Calculated properties

Crystal; Space group; Case; Method; Remark; Calculated E_gap [eV]
Sr2TaO4; I4/mmm; -; HSE03; -; 0.00
C7H6P2; P21; -; LDA; -; 2.23
InAl3As4; Pc; -; GLLB-SC; -; 2.42
VTi2SSe5; P3m1, trigonal; +4.5% shear strain between [11-20] and [1-100]; r2SCAN+D3(BJ); -; 0.00
Al3InBN5; Cm, monoclinic; -; r²SCAN; -; 2.65
SnSrF6; R-3m, rhombohedral; -; r²SCAN; -; 5.81
MoZrSi; P-62m, hexagonal; -; HSE; -; 0.00
NbPt2S6; C2/m, monoclinic; -; PBEsol+DMFT; -; 0.00
In4TeS3; Pm, monoclinic; -; HSE; -; 1.70
Ge4S2SeTe; R3m; R3m order with 20% unlike pairs; r²SCAN; -; 0.46
Li2MgSiTe4; I-42m, tetragonal; -; r2SCANh; -; 2.37
Co2WNb2Ti; I4mm, tetragonal; +3% biaxial strain in the (001) plane; HSE; -; 0.00
FeZr2Si2; C2/m, monoclinic; -; HSE; -; 0.00
Pt2WSe3Te3; Cm, monoclinic; at 4 GPa; r2SCAN+SOC; -; 0.00
In3Rh4Sc; R-3m, rhombohedral; +4.5% shear strain between [1-100] and [0001]; HSE; -; 0.00
Hf3Zr2Co2; C2/m; -; r²SCAN; -; 0.00
Nb5Te2; I4/mmm, tetragonal; +2% biaxial strain in the (001) plane; rev-vdW-DF2; -; 0.00
Li2FeAlO4; Pmn21; -; HSE; -; 4.52
Sn4Ti; Cmmm, orthorhombic; -; HISS+SOC; -; 0.00
AlGa3P4; Cm, monoclinic; -; HSE06@PBE; -; 2.19
Bi2Si2O7; C2/m; +0.5% biaxial strain in the (001) plane; MN15-L; -; 2.54
InAlS2; R3m, rhombohedral; on the lattice of ScInS2; r²SCAN; doubtful: a control may not isolate what it is meant to, or may not be quite as described; 0.65
AgScBaSe3; P2_1/m, monoclinic; +1.6% biaxial strain in the (001) plane, other dimensions held; SCAN0; -; 2.47
Ag2HgSiS2Se2; Fmm2; -; HSE; -; 1.08